Simulation summary

## reaction Al(N(CH3)2)(C2H5)2* → Al(N(CH3)2)(C2H5)* + C2H5* on Al-terminated Al3Ta(110)
r²SCAN+rVV10//rev-vdW-DF2 results
remark: the same calculation in rev-vdW-DF2 missed its lab check; no saddle was found on the path; the top lies below the separated reactants or products
barrier along the proposed path, relative to the adsorbed reactant: 0.17 eV
highest energy on the proposed pathway, relative to the vapor-phase reactant: -2.17 eV

## cubic boron arsenide [F-43m], C(i) center, defect charge +1, spin moment 1 μB, phonon-electron scattering not included
r²SCAN + T-matrix and Boltzmann transport results
remark: this method missed its lab check on dopants that give free carriers; leaves out scattering by the defect's spin or reorientation
defect concentration giving ΔκL/κL,0 = −10% at 300 K: 6.1e+17 cm^-3
defect concentration giving ΔκL/κL,0 = −50% at 300 K: 6.4e+18 cm^-3

## non-crystalline In-Ga oxide of metal composition In:Ga = 3:1, O atom (bonded to 3 In; 3.04 Å from the defect) at interstitial H (charge +1; as a hydroxyl; nearest metals In at 2.4 Å, Ga at 2.6 Å, In at 2.7 Å, In at 2.9 Å and Ga at 3.2 Å)
DFT-r2SCAN results
remark: such values missed their lab check; a learned potential made the glass
¹⁷O quadrupole coupling constant (C_Q): -3.96 MHz
asymmetry parameter η of the electric field gradient tensor: 0.46

## otherwise hydrogen-terminated Si(001) 2x1 surface, reaction Si2H6(g) → SiH3* + SiH3* (dissociative adsorption; SiH3 goes to the Si atom and SiH3 to the Ge atom) at the two atoms of one dimer (bare Si and bare Ge), 2.36 nm² surface cell
HSE06-D3(BJ)//r²SCAN+rVV10 results
remark: r2SCAN+rVV10 missed its lab check on barriers
activation barrier from the adsorbed state: 0.57 eV
saddle-point energy relative to the separated reactants: -0.13 eV
reverse activation barrier Ea(rev): 2.47 eV
effective energy barrier (largest climb from any state to any later state on the path): 0.57 eV

## cubic diamond (carbon), Sn(C) center, defect charge of 0
DFT-r2SCAN results
remark: such values missed their lab check
average change in carbon 1s binding energy from its perfect-crystal value for 4 atoms 1.9 Å from the defect center (initial-state approximation): -1.37 eV
average change in carbon 1s binding energy from its perfect-crystal value for 11 atoms 2.6 Å from the defect center (initial-state approximation): 0.12 eV
average change in carbon 1s binding energy from its perfect-crystal value for 4 atoms 3.0 Å from the defect center (initial-state approximation): 0.17 eV

## silicon (Si), Au(Si) center, at the chemical-potential limit giving the lowest formation energy, Δμ(Au) = -0.02 eV, Δμ(Si) = 0 eV (elemental references)
r²SCAN with HSE06 band edges results
remark: not checked against measurements
defect formation energy at the valence band maximum (q = +1): 1.29 eV
defect formation energy at the valence band maximum (q = 0): 1.71 eV
defect formation energy at the valence band maximum (q = -1): 2.53 eV
defect formation energy at the valence band maximum (q = -2): 4.02 eV
formation energy for EF in the middle of the band gap: 1.71 eV

## Mn in place of Al at the 180° domain wall on (10-10) in wurtzite AlN, the zigzag inversion boundary IDB*, charge -1, one defect per 93 Å² of wall, wall moving held flat
PBEsol on r²SCAN+rVV10 geometries results
remark: not checked against measurements
barrier to domain-wall motion in the defect-free reference, same wall area: 2.868 eV

## dissociation step *COH → *OH + *C on the (111) facet of Cu
harmonic transition-state theory on rev-vdW-DF2 results
remark: this method missed its lab check on barriers
base-10 logarithm of the forward reaction rate constant in s⁻¹ at 200 °C: -9.3
base-10 logarithm of the forward reaction rate constant in s⁻¹ at 300 °C: -5.3
base-10 logarithm of the forward reaction rate constant in s⁻¹ at 400 °C: -2.6

## wurtzite Al0.83Sc0.17N with 50% Ga on the cation sublattice, no applied stress, one quasirandom Ga24Al16Sc8N48 supercell, lowest-energy route found for polarity inversion of 48 f.u., path unconstrained
DFT-r2SCAN results
remark: not checked against measurements
polarisation switching barrier: 90.2 meV per formula unit

## gold (Au), W(Au)-V(Au) complex, most stable configuration on the diffusion path
DFT-r2SCAN results
local magnetic moment on the solute atom: 1.7 μB
ΔM_tot (defective minus pristine cell): 2.9 μB

## the aqueous cleavage of the Si-N bond of Si(NHSiH3)(NH2)2-NHSiH3 (a cluster model of silicon nitride) by water, 3 further explicit waters, in pure water, associative path
PBE0-D3(BJ)/SMD//B3LYP-D4 results
remark: this method missed its lab check; ωB97M-V's Si-N barriers are far below those from measured etch rates
ΔG‡ at 25 °C (maximum rise in G from the reactants or any prior minimum): 74.7 kJ mol⁻¹
log10(k_Eyring/s⁻¹) per bond at 25 °C in pure water: -0.3

## BCl3 adsorbed on monolayer MoS2 (freestanding), molecular adsorption, coverage 0.72 nm⁻²
RPA+rSE@PBEsol//r²SCAN+rVV10 results
remark: not checked against measurements
energy of adsorption, negative when adsorption is favorable: -0.35 eV

## tetragonal (P42/nmc) ZrO2 with Sc on 6.25% of the cation sites and compensating vacancies on 1.56% of the O sites, clamped to the polar phase's (111) plane at +3% biaxial strain, in its own lowest orientation, one quasi-random Zr30Sc2O63 cell
DFT (LDA) results
remark: not checked against measurements; the tetragonal cell is distorted, and is tetragonal only on average
mean electronic dielectric constant: 5.40

## free-standing (100) film of 8 cation layers cut from body-centred tetragonal (P42/mnm) AlN, hkl relative to a 5.3 Å × 5.3 Å × 3.1 Å cell, unpassivated
one-shot HSE06 on r²SCAN+rVV10 orbitals and geometries results
remark: not checked against measurements; the k-mesh can miss a band edge
depth of the bulk conduction band minimum below the mean vacuum level of the two faces: 1.58 eV

## B2 RuAl [Pm-3m], Mn on Al's site
DFT-r2SCAN results
remark: not checked against measurements
principal value of the isotropic elastic dipole tensor, P (positive = expansive): -0.3 eV

## second intermediate in the aqueous cleavage of the Si-N bond of Si(NH2)3-N(SiH3)2 (a cluster model of silicon nitride) by HF2⁻ with NH4⁺, 3 further explicit waters, etchant at 1 mol/L, its parts already together, associative path; at this point: adduct
ωB97M-V/SMD//B3LYP-D4 results
Wiberg index of the scissile Si–N bond to the leaving group: 0.74
partial charge on the central Si from IAO population analysis: 1.78 e
charge of the departing N atom in the intrinsic atomic orbital basis: -1.33 e
Si-F Wiberg bond order (new bond): 0.49

## monoclinic hafnium oxide [P2_1/c], Mo(i) center
DD-RSH-CAM results
remark: a lower state may be missing; a further charge may be stable; the carriers may be the host's own; a charge may not be stable; this method missed its lab check
highest stable charge q: 6 e

## interstitial H in amorphous In-Ga-Zn oxide (In:Ga:Zn = 4:1:1), mean over sites
DD-PBE0 + transition-state theory with r²SCAN prefactors results
remark: a learned potential made the glass; not checked against measurements; in r2SCAN it would probably ionise first at some sites
log10 of the hop rate (s⁻¹) for the lowest-barrier H jump between metal atoms, charge state -1, 100 °C: 1.4
log10 of the hop rate (s⁻¹) for the lowest-barrier H jump between metal atoms, charge state -1, 250 °C: 4.7
log10 of the hop rate (s⁻¹) for the lowest-barrier H jump between metal atoms, charge state -1, 400 °C: 6.6

## InGaZnO4 in the amorphous phase, In atom (bonded to 6 O; 3.78 Å from the defect) at an O vacancy (charge 0; the missing O was bonded to 1 In, 1 Ga and 2 Zn; nearest metals Zn at 1.5 Å, Ga at 2.0 Å, Zn at 2.3 Å, In at 2.9 Å and Ga at 3.3 Å)
HSE06 on r²SCAN geometries results
remark: such values missed their lab check, which had only other elements; a learned potential made the glass
¹¹⁵In quadrupole coupling C_Q (eQV_zz/h): 162 MHz

## ferroelectric Pca2_1 Hf0.5Zr0.5O2(111) film sandwiched between Ru(0001) electrodes under short-circuit conditions, 6 cation planes thick, ordered alloy, at +1% biaxial strain, hcp Ru strained to fit the film, abrupt single-domain model, polarization counted from cubic fluorite
PBEsol with a finer k-mesh on r²SCAN+rVV10 geometries results
remark: the same calculation in HSE06 missed its lab check
n-type Schottky barrier with polarisation pointing away from the interface: 1.56 eV
Φn (P pointing toward the interface): 1.74 eV
EF − EV at the interface that the polarisation points away from: 2.42 eV
hole injection barrier at the electrode to which the polarization points: 2.24 eV

## pair of neutral Li and Br atoms in vacuum, lowest-lying state found, unrestricted orbitals
scalar-relativistic r²SCAN results
number of excess majority-spin electrons at a distance of 1.6 Å: 0.00
number of excess majority-spin electrons at a distance of 1.8 Å: 0.00

## Mo [Im-3m], in hydrostatic tension
DFT-r2SCAN results
remark: past the first instability in r2SCAN
ρv² of the softest acoustic branch in the long-wave limit (mean linear strain ε = 6%): 54.7 GPa
ρv² of the softest acoustic branch in the long-wave limit (mean linear strain ε = 8%): 42.0 GPa
ρv² of the softest acoustic branch in the long-wave limit (mean linear strain ε = 12%): 20.6 GPa

## otherwise H-covered (0001) surface of 4H-SiC, reaction B(CH3)3(g) → B(CH3)2* + CH3* (dissociative adsorption) at two neighbouring top atoms (bare Si and bare Si), 0.98 nm² surface cell
RPBE//r²SCAN+rVV10 results
remark: r2SCAN+rVV10 missed its lab check on barriers; a spin crossing wasn't calculated; its electronic state is in doubt
saddle-point energy relative to the separated reactants: 0.45 eV

## cyclo-CH2CH2CH2CHCH adsorption structure on W(110)
detailed balance with unit sticking on RPBE//rev-vdW-DF2 results
remark: the same calculation in rev-vdW-DF2 missed its lab check on binding energies
log₁₀ of the desorption rate coefficient in s⁻¹ at 200 °C: 10.5
log₁₀ of the desorption rate coefficient in s⁻¹ at 300 °C: 11.8
log₁₀ of the desorption rate coefficient in s⁻¹ at 400 °C: 12.7